Simulation summary

MgScCu2, (10-10) film, thickness: approx. 11 Å, indexing: ordered cell, substitution: Ag for outermost Cu by r2SCAN -> calculated band-gap energy 0.0 eV
MoRuCoAl9 (space group R3) by HSE06 (remark: doubtful: the cells may be in different spin or electronic states, so their differences needn't come from the stated change) -> N(E) within ~0.4 eV of E_F 0.190 states/eV per atom, spin polarization near the Fermi level -8.07 %, largest local magnetic moment (spin contribution) 1.968 μB
CaScS2 (space group R-3m), neutral vacancy on the Ca sublattice, 28-atom cell, μ_i = μ_i(pure element) by PET-OMat-S (machine-learned potential) -> E_f 1.4 eV
CdPd8Te6 (space group P1), widely separated impurity pair by r2SCAN -> N(E) within ~0.4 eV of E_F 0.470 states/eV per atom
K2MgH4 (space group I4/mmm) by HSE06 -> calculated band-gap energy 4.5 eV
2H-tungsten disulfide (space group P63/mmc), sheet, layer count 1 by rev-vdW-DF2 -> CBM effective mass 0.32 m0
YIr2GaSi (space group P4/nmm), Lu-on-Y substitution, 1 out of 8 by HSE06 -> N(E) within ~0.4 eV of E_F 0.327 states/eV per atom
(110) platinum digermanide surface (space group Pnnm), thickness t = 16.9 Å by HSE06 (remark: doubtful: it includes the strain energy of another functional's geometry) -> E_surf 0.9 J/m2
(100) AgCu2Al4 surface (space group I4mm), thickness t = 5.5 Å by PBEsol (remark: doubtful: the cells may differ in a second way, such as a distortion that only some of them made, so their differences needn't come from the stated change) -> WF 4.1 eV
Nb2TiC3 (space group C2/m) by HSE06 -> N(E) within ~0.4 eV of E_F 0.268 states/eV per atom
Mg6AuBi2 (space group P-62m), neutral antisite Au on the Bi sublattice, supercell size: 27 atoms by HSE06 -> N(E) within ~0.4 eV of E_F 0.268 states/eV per atom
(100) LiCdPSe4 surface (space group I-4), thickness t = 6.2 Å by r²SCAN+D3(BJ) -> ionization potential (IP) 6.2 eV
InGa3P3As (space group Amm2) by revPBE0 -> calculated max. energy gap near E_F 2.459 eV, calculated E_gap (HOMO-LUMO) 2.459 eV
MgRh2NiN (space group P4/mmm), neutral vacancy on the Mg sublattice, 30-atom cell, μ_i = μ_i(pure element) by HSE06 (remark: doubtful: it includes the strain energy of another functional's geometry) -> E_f 2.8 eV
Y6Rh5Pd (space group Cmmm) by HSE06 -> calculated band-gap energy 0.0 eV
(010) Pd4Te surface (space group Fdd2), thickness t = 9.9 Å by TM (remark: doubtful: it includes the strain energy of another functional's geometry) -> E_surf 1.6 J/m2